First-principles data

harmonic transition-state theory on optB88-vdW//rev-vdW-DF2 predicts that the reaction MoCp2* + O* → Mo(Cp)* + cyclo[CH(O)CHCHCHCH]* on Mo(321) (remark: the same calculation in rev-vdW-DF2 missed its lab check on barriers; the barrier may be far too high, as the path may not begin at the reactant's lowest pose; only an estimate, as no saddle converged) has a log10 of the forward rate constant in s⁻¹ (200 °C, per site at unit coverages) of -14.6, a log10 of the forward rate constant in s⁻¹ (300 °C, per site at unit coverages) of -9.6, a log10 of the forward rate constant in s⁻¹ (400 °C, per site at unit coverages) of -6.1 and a log10 of the backward rate constant in s⁻¹ (300 °C, per site at unit coverages) of 3.5.
harmonic transition-state theory on optB88-vdW//rev-vdW-DF2 gives the reaction Ru(Cp)* → Ru(cyclo[CCHCHCHCH])* + H* on Ru(0001) precovered with 3.9 CN per nm² (surface cell area 1.02 nm²) (remark: the same calculation in rev-vdW-DF2 missed its lab check on clean surfaces' barriers) a log10 of the forward rate constant in s⁻¹ (200 °C) of 2.8, a log10 of the forward rate constant in s⁻¹ (300 °C) of 4.6, a log10 of the forward rate constant in s⁻¹ (400 °C) of 5.8 and a log10 of the backward rate constant in s⁻¹ (300 °C, per site at unit coverages) of 6.6.
harmonic transition-state theory on RPBE//rev-vdW-DF2 predicts that the elementary step CHNH* + * → CNH* + H* on θ-CuAl$_2$(001) with Al termination has a log10 of the forward rate constant in s⁻¹ (200 °C) of -2.4, a log10 of the forward rate constant in s⁻¹ (300 °C) of 0.3, a log10 of the forward rate constant in s⁻¹ (400 °C) of 2.2 and a log10 of the backward rate constant in s⁻¹ (300 °C, per site at unit coverages) of 8.6.
harmonic transition-state theory on rev-vdW-DF2 predicts that NH$_3$* + F* → NH$_2$* + HF* on RhAl(110) (Al/Rh termination) (remark: this method missed its lab check on barriers; a lower minimum lies just before the saddle) has a log10 of the forward rate constant in s⁻¹ (200 °C, per site at unit coverages) of 1.0, a log10 of the forward rate constant in s⁻¹ (300 °C, per site at unit coverages) of 2.8 and a log10 of the forward rate constant in s⁻¹ (400 °C, per site at unit coverages) of 4.1.
harmonic transition-state theory on rev-vdW-DF2 gives the elementary step Rh(CH$_2$CHCH$_2$)(CH$_2$CHCH)* → Rh(CH$_2$CHCH$_2$)* + CH$_2$CHCH* on Si-terminated RhSi(011) in the MnP structure (b < a < c setting) (remark: this method missed its lab check on barriers; the saddle has no imaginary mode on a rigid slab; the barrier may be too low, as DFT didn't follow the whole path) a log10 of the forward rate constant in s⁻¹ (200 °C) of 7.7, a log10 of the forward rate constant in s⁻¹ (300 °C) of 8.7, a log10 of the forward rate constant in s⁻¹ (400 °C) of 9.4 and a log10 of the backward rate constant in s⁻¹ (300 °C, per site at unit coverages) of 5.7.
harmonic transition-state theory on rev-vdW-DF2 predicts that the conversion of adsorbed RhCl(CO)$_2$ and adsorbed boron into adsorbed Rh(CO)$_2$ and adsorbed BCl on Rh(111) (remark: this method missed its lab check on barriers) has a log10 of the forward rate constant in s⁻¹ (200 °C, per site at unit coverages) of 8.4, a log10 of the forward rate constant in s⁻¹ (300 °C, per site at unit coverages) of 9.2, a log10 of the forward rate constant in s⁻¹ (400 °C, per site at unit coverages) of 9.7 and a log10 of the backward rate constant in s⁻¹ (300 °C, per site at unit coverages) of 4.9.
harmonic transition-state theory on r2SCAN+rVV10//rev-vdW-DF2 gives the fragmentation of surface-bound Mo(HI)(NH)I$_2$ into surface-bound Mo(NH)I$_2$ and HI on the (001) face of beta-Mo$_2$N terminated by molybdenum and nitrogen (remark: the same calculation in rev-vdW-DF2 missed its lab check on barriers; a bond is so stretched that an adsorbate may be little more than its pieces; the program warned about an electronic state; the path may not begin at the reactant's pose; only an estimate, as no saddle converged) a log10 of the forward rate constant in s⁻¹ (200 °C) of 11.0, a log10 of the forward rate constant in s⁻¹ (300 °C) of 11.3 and a log10 of the forward rate constant in s⁻¹ (400 °C) of 11.5.
harmonic transition-state theory on r2SCAN+rVV10//rev-vdW-DF2 gives the reaction W(Cp)* + O* → W* + cyclo[CH(O)CHCHCHCH]* on W(110) (remark: the same calculation in rev-vdW-DF2 missed its lab check on barriers; the saddle is only one stage's, and another may be higher; the barrier may be too low, as DFT didn't follow the whole path; DFT didn't follow the whole path) a log10 of the forward rate constant in s⁻¹ (200 °C, per site at unit coverages) of -13.9, a log10 of the forward rate constant in s⁻¹ (300 °C, per site at unit coverages) of -9.6, a log10 of the forward rate constant in s⁻¹ (400 °C, per site at unit coverages) of -6.5 and a log10 of the backward rate constant in s⁻¹ (300 °C, per site at unit coverages) of 5.2.
harmonic transition-state theory on rev-vdW-DF2 predicts that the reaction Al(EtCp)* → Al* + (EtCp)* on Al/Ni-terminated NiAl(110) (remark: this method missed its lab check on barriers) has a log10 of the forward rate constant in s⁻¹ (200 °C) of -4.9, a log10 of the forward rate constant in s⁻¹ (300 °C) of -1.7, a log10 of the forward rate constant in s⁻¹ (400 °C) of 0.5, a log10 of the backward rate constant in s⁻¹ (300 °C, per site at unit coverages) of 9.6 and a log10 of the reaction probability per collision from the gas (300 °C) of 0.0.
harmonic transition-state theory on r2SCAN+rVV10//rev-vdW-DF2 predicts that SiBr$_2$N(CH$_3$)$_2$* → N(CH$_3$)$_2$* + SiBr$_2$* on hex. MoSi$_2$(10$\bar{1}$1) (Si-term.) (remark: the same calculation in rev-vdW-DF2 missed its lab check on barriers; the saddle has no imaginary mode on a rigid slab; the barrier may be too low, as DFT didn't follow the whole path) has a log10 of the forward rate constant in s⁻¹ (200 °C) of 8.5, a log10 of the forward rate constant in s⁻¹ (300 °C) of 9.3, a log10 of the forward rate constant in s⁻¹ (400 °C) of 9.9 and a log10 of the backward rate constant in s⁻¹ (300 °C, per site at unit coverages) of 5.8.
harmonic transition-state theory on RPBE//rev-vdW-DF2 predicts that the reaction TaCl3* → TaCl2* + Cl* on Si-terminated TaSi2(10-12) (remark: the surface itself rearranges; may be bound too weakly, as this method favours another spin; the saddle is mainly another motion than the bond's breaking) has a log10 of the forward rate constant in s⁻¹ (200 °C) of 9.2, a log10 of the forward rate constant in s⁻¹ (300 °C) of 9.8 and a log10 of the forward rate constant in s⁻¹ (400 °C) of 10.3.
harmonic transition-state theory on RPBE//rev-vdW-DF2 gives Ir(111): cyclo[CH$_2$CH$_2$CH$_2$CH$_2$CH$_2$CH$_2$CH$_2$CH$_2$]* → cyclo[CH$_2$CH$_2$CH$_2$CH$_2$CH$_2$CH$_2$CH$_2$CH]* + H* (remark: the reactant is unbound in this method, so this means little) a log10 of the forward rate constant in s⁻¹ (200 °C) of 4.4, a log10 of the forward rate constant in s⁻¹ (300 °C) of 5.8 and a log10 of the forward rate constant in s⁻¹ (400 °C) of 6.8.